Simulation summary

When PdPt3S8 [P-3m1, no. 164] is calculated with SevenNet-0 (machine-learned potential) (remark: doubtful: it includes the strain energy of another functional's geometry), the enthalpy of mixing ΔH_mix from the P-3m1 end members PdS2 and PtS2 is -2.038 meV per atom.